Simulation summary

r2SCAN shifted to the HSE06 gap gives KV3O6(SeO3)2 (P63) a long-wavelength refractive index of 2.08, an ε_inf of 4.35, a real refractive index (589 nm) of 2.17, a long-wavelength refractive-index anisotropy of 0.271, a birefringence at 589 nm of 0.303 and an Abbe's number of 18.
r2SCAN+rVV10 shifted to the HSE06 gap predicts that La3InSe6 (Cmc21) has a long-wavelength refractive index of 2.58, an ε_inf of 6.65, a real refractive index (589 nm) of 2.80, a long-wavelength refractive-index anisotropy of 0.083, a birefringence at 589 nm of 0.108 and a lowest photon energy with direct absorption coefficient α_dir ≥ 1 μm⁻¹ of 2.73 eV.
r2SCAN shifted to the HSE06 gap predicts that GdBi2AuO6 (P2/m) has a long-wavelength refractive index of 2.35, an ε_inf of 5.53, a real refractive index (589 nm) of 2.47, a long-wavelength refractive-index anisotropy of 0.185, a birefringence at 589 nm of 0.229 and a lowest photon energy with direct absorption coefficient α_dir ≥ 1 μm⁻¹ of 2.60 eV.
r2SCAN+rVV10 shifted to the HSE06 gap gives 2H-vanadium disulfide (P63/mmc) a long-wavelength refractive index of 3.76, an ε_inf of 14.1, a real refractive index (589 nm) of 3.59, a long-wavelength refractive-index anisotropy of 0.803, a birefringence at 589 nm of 0.777 and a lowest photon energy with direct absorption coefficient α_dir ≥ 1 μm⁻¹ of 0.92 eV.
r2SCAN+rVV10 shifted to the HSE06 gap gives NOF (P212121) a long-wavelength refractive index of 1.61, an ε_inf of 2.58, a real refractive index (589 nm) of 1.64, a long-wavelength refractive-index anisotropy of 0.267, a birefringence at 589 nm of 0.292 and an Abbe's number of 28.
r2SCAN+rVV10 shifted to the HSE06 gap predicts that NaBa2AcSe4 (P2/m) has a long-wavelength refractive index of 2.24, an ε_inf of 5.03, a real refractive index (589 nm) of 2.39, a long-wavelength refractive-index anisotropy of 0.054, a birefringence at 589 nm of 0.065 and a lowest photon energy with direct absorption coefficient α_dir ≥ 1 μm⁻¹ of 2.90 eV.
r2SCAN shifted to the HSE06 gap predicts that silver(II) fluoride (I4/mcm) has a long-wavelength refractive index of 2.90, an ε_inf of 8.42, a real refractive index (589 nm) of 2.39, a long-wavelength refractive-index anisotropy of 0.622, a birefringence at 589 nm of 0.161 and a lowest photon energy with direct absorption coefficient α_dir ≥ 1 μm⁻¹ of 1.09 eV.
r2SCAN+U shifted to the HSE06 gap predicts that NiCr3P6Te2O24 (P1) has a long-wavelength refractive index of 1.90, an ε_inf of 3.60, a real refractive index (589 nm) of 1.97, a long-wavelength refractive-index anisotropy of 0.144, a birefringence at 589 nm of 0.177 and a lowest photon energy with direct absorption coefficient α_dir ≥ 1 μm⁻¹ of 2.77 eV.
r2SCAN+rVV10 shifted to the HSE06 gap gives RbAgPuS3 (Cmcm) a long-wavelength refractive index of 2.59, an ε_inf of 6.71, a real refractive index (589 nm) of 3.47, a long-wavelength refractive-index anisotropy of 0.570, a birefringence at 589 nm of 1.936 and a lowest photon energy with direct absorption coefficient α_dir ≥ 1 μm⁻¹ of 1.67 eV.
r2SCAN shifted to the HSE06 gap predicts that Ca2LuTaO6 (P21/c) has a long-wavelength refractive index of 1.97, an ε_inf of 3.88, a real refractive index (589 nm) of 2.01, a long-wavelength refractive-index anisotropy of 0.017, a birefringence at 589 nm of 0.018 and an Abbe's number of 40.
r2SCAN+rVV10 shifted to the HSE06 gap predicts that RbSn2Cl5 (I4/mcm) has a long-wavelength refractive index of 2.04, an ε_inf of 4.18, a real refractive index (589 nm) of 2.13, a long-wavelength refractive-index anisotropy of 0.068, a birefringence at 589 nm of 0.095 and an Abbe's number of 17.
r2SCAN+rVV10 shifted to the HSE06 gap predicts that C15H8ClNO2 (P-1) has a long-wavelength refractive index of 1.96, an ε_inf of 3.83, a real refractive index (589 nm) of 2.07, a long-wavelength refractive-index anisotropy of 0.732, a birefringence at 589 nm of 0.892 and an Abbe's number of 9.9.
r2SCAN shifted to the HSE06 gap predicts that SrBiO2(NO3) (Cm) has a long-wavelength refractive index of 1.89, an ε_inf of 3.56, a real refractive index (589 nm) of 1.94, a long-wavelength refractive-index anisotropy of 0.037, a birefringence at 589 nm of 0.046 and an Abbe's number of 24.
r2SCAN shifted to the HSE06 gap gives tetragonal SiS2 (I-42d) a long-wavelength refractive index of 2.25, an ε_inf of 5.06, a real refractive index (589 nm) of 2.33, a long-wavelength refractive-index anisotropy of 0.057, a birefringence at 589 nm of 0.058 and an Abbe's number of 22.
r2SCAN+U shifted to the HSE06 gap gives YVSbO6 (Cc) a long-wavelength refractive index of 2.02, an ε_inf of 4.09, a real refractive index (589 nm) of 2.09, a long-wavelength refractive-index anisotropy of 0.117, a birefringence at 589 nm of 0.148 and an Abbe's number of 16.
r2SCAN shifted to the HSE06 gap gives cubic perovskite lanthanum gallate a long-wavelength refractive index of 2.10, an ε_inf of 4.41, a real refractive index (589 nm) of 2.14, an Abbe's number of 37, a lowest photon energy with direct absorption coefficient α_dir ≥ 1 μm⁻¹ of 5.44 eV and a computed absorption onset relative to the band gap of 0.71 eV.